Computed values

HSE run on ScInTe3 (Cmc21) finished: calculated band gap = 1.28 eV
HSE run on pseudobrookite-type Ga2TiO5 finished: calculated band gap = 4.63 eV